Crystal  Symmetry  Theory  Computed direct band gap [eV]
Cs2H6GeO6  No. 148  r2SCAN0  7.065